Computed values

Within GFN1-xTB (tight binding), Ga₅PAs₄ [No. 119] (ε_biax = -1.6% in the (001) plane) (remark: without LO-TO splitting) is found to have a highest optical phonon frequency at Γ of 323 cm⁻¹.
Within DFT-HSE06, intermetallic CaPtAl [No. 129] is found to have a DOS within ~0.2 eV of EF of 0.509 states/eV per atom.